Calculated properties

Within r²SCAN+rVV10//rev-vdW-DF2, SiCH3 adsorbed on Ru(0001) (remark: the same calculation in rev-vdW-DF2 missed its lab check) is found to have a formation energy E<sub>f</sub> with respect to gaseous CH<sub>4</sub>, SiH<sub>4</sub> and H<sub>2</sub> of -1.69 eV.